{"compound": "rhombohedral yttrium oxide chloride", "method": "HSEsol", "theoretical minimum direct band gap [eV]": 6.23, "mass per unit volume [g/cc]": 3.91, "E_compound − E_competing phases [meV per atom]": -107}
{"compound": "KInNb2B4O12", "space_group": "Pc, No. 7", "method": "hybrid DFT (HSE06)", "theoretical minimum direct band gap [eV]": 3.88, "theoretical band-gap energy (incl. SOC) [eV]": 3.79}
{"compound": "actinium oxychloride (AcOCl)", "space_group": "P4/nmm, No. 129", "method": "hybrid DFT (HSE06)", "theoretical minimum direct band gap [eV]": 5.82, "theoretical band-gap energy (incl. SOC) [eV]": 5.71}
{"compound": "Rb2ThO3", "space_group": "C2/m, No. 12", "method": "r²SCAN+rVV10", "theoretical minimum direct band gap [eV]": 4.04}